DFT results

Within r2SCAN, Al$_2$AuTi$_3$ (space group P4/mmm) is found to have a colour parameter L* of 77, an a* (CIELAB colour) of -1, a color parameter b* of 0.00 and a C*$_{ab}$ of 1.
AgCu$_8$ (space group Immm) was studied in r2SCAN, where its colour parameter L* equals 85, its a* (CIELAB colour) equals 1, its color parameter b* equals 8 and its C*$_{ab}$ equals 8.
Within r2SCAN, SrLaPt2 (space group Amm2) is found to have a colour parameter L* of 73, an a* (CIELAB colour) of 0.00, a color parameter b* of -3 and a C*$_{ab}$ of 3.
Pd8Si (space group I4/mmm) was studied in r2SCAN, where its colour parameter L* equals 85, its a* (CIELAB colour) equals 0.00, its color parameter b* equals 5 and its C*$_{ab}$ equals 5.
Within r2SCAN, Al$_7$Ga$_5$ (space group C2/m) is found to have a colour parameter L* of 98, an a* (CIELAB colour) of 0.00, a color parameter b* of 0.00 and a C*$_{ab}$ of 0.00.
Al$_{15}$Ge$_4$Ni$_3$ (space group Im$\bar{3}$m) was studied in r2SCAN, where its colour parameter L* equals 84, its a* (CIELAB colour) equals 1, its color parameter b* equals 0.00 and its C*$_{ab}$ equals 1.
LaHfNi2Al4 (space group Amm2) was studied in r2SCAN, where its colour parameter L* equals 79, its a* (CIELAB colour) equals 1, its color parameter b* equals 4 and its C*$_{ab}$ equals 4.
Mg$_3$PdPt$_2$Y$_3$ (space group P$\bar{6}$2m) was studied in r2SCAN, where its colour parameter L* equals 81, its a* (CIELAB colour) equals -6, its color parameter b* equals 8 and its C*$_{ab}$ equals 10.
Within r2SCAN, InNb$_4$Ta$_3$ (space group P4/mmm) is found to have a colour parameter L* of 80, an a* (CIELAB colour) of -1, a color parameter b* of 10 and a C*$_{ab}$ of 10.
Within r²SCAN+rVV10, SnN2Te2 (space group C2/m) is found to have a colour parameter L* of 64, an a* (CIELAB colour) of -2, a color parameter b* of -6 and a C*$_{ab}$ of 7.
AgGa$_2$Mg (space group P4/mmm) was studied in r2SCAN, where its colour parameter L* equals 90, its a* (CIELAB colour) equals -1, its color parameter b* equals -1 and its C*$_{ab}$ equals 2.
Within r2SCAN, Sr2PdAu3Ge4 (space group P-4m2) is found to have a colour parameter L* of 78, an a* (CIELAB colour) of 3, a color parameter b* of 14 and a C*$_{ab}$ of 14.
As$_2$BaPd (space group Cmcm) was studied in r2SCAN, where its colour parameter L* equals 72, its a* (CIELAB colour) equals 7, its color parameter b* equals 12 and its C*$_{ab}$ equals 14.
BaInSnSr (space group Amm2) was studied in r2SCAN, where its colour parameter L* equals 73, its a* (CIELAB colour) equals 0.00, its color parameter b* equals -2 and its C*$_{ab}$ equals 2.
Bi$_4$Rh$_5$Sr$_2$ (space group Fmmm) was studied in r2SCAN, where its colour parameter L* equals 75, its a* (CIELAB colour) equals -1, its color parameter b* equals 3 and its C*$_{ab}$ equals 3.
BaMgPt$_2$Si$_2$ (space group P$\bar{3}$m1) was studied in r2SCAN, where its colour parameter L* equals 76, its a* (CIELAB colour) equals 5, its color parameter b* equals 15 and its C*$_{ab}$ equals 16.